First-principles data

crystal, space group, case, functional, result
CdHgZn2S4, P3m1, -, DFT-PBEsol, a 3.939 Å; cell length c 13.12 Å; mass density 5.387 g/cm3; average nearest-neighbor distance ⟨d_NN⟩ 2.392 Å
Mo3S4Te2, -, "2D form, -0.8% uniaxial strain along a shortest lattice vector", DFT-PBEsol, a 3.228 Å; b lattice parameter 16.82 Å; average nearest-neighbor distance ⟨d_NN⟩ 2.457 Å; thickness excluding van der Waals radii 3.526 Å; shortest Mo nearest-neighbour distance 2.378 Å; longest Mo bond length in the first coordination shell 2.703 Å
Fe6Co5Ni, No. 65, -, DFT-PBE, a 5.676 Å; b lattice parameter 16.97 Å; cell length c 2.863 Å; mass density 8.293 g/cm3; average nearest-neighbor distance ⟨d_NN⟩ 2.457 Å; shortest Ni nearest-neighbour distance 2.474 Å
CuFeMn2O6, No. 146, -, DFT-PBEsol, a 4.881 Å; cell length c 13.70 Å; mass density 5.734 g/cm3; average nearest-neighbor distance ⟨d_NN⟩ 1.880 Å
Er3NiGaS7, No. 173, -, DFT-PBE, a 9.491 Å; cell length c 6.154 Å
ordered W0.5Mo0.5PBr, No. 187, at 0.5 GPa, rev-vdW-DF2, a 3.218 Å; cell length c 12.37 Å; mass density 7.511 g/cm3; average nearest-neighbor distance ⟨d_NN⟩ 2.549 Å; shortest P nearest-neighbour distance 2.456 Å; longest P bond length in the first coordination shell 2.456 Å
GaB5N6, No. 189, -, r2SCAN+D3(BJ), a 4.532 Å; cell length c 6.451 Å; mass density 3.007 g/cm3; average nearest-neighbor distance ⟨d_NN⟩ 1.487 Å; shortest Ga nearest-neighbour distance 1.757 Å; longest Ga bond length in the first coordination shell 1.757 Å
FeCo7, No. 123, -, DFT-PBE, a 2.489 Å; cell length c 14.19 Å; mass density 8.851 g/cm3; average nearest-neighbor distance ⟨d_NN⟩ 2.472 Å; shortest Co nearest-neighbour distance 2.460 Å; longest Co bond length in the first coordination shell 2.552 Å